Within r2SCAN, an O atom (bonded to 2 In, 1 Ga and 1 Zn at 1.87 to 2.18 Å) in InGaZnO₄ (amorphous, low density, 5.24 g/cm³) (defect-free, quenched sample 4) (remark: such values missed their lab check; a learned potential made the glass; the sign means little, as η is near 1) is found to have a C_Q (e²qQ/h) of ¹⁷O of 1.98 MHz and an EFG asymmetry parameter η of 0.96.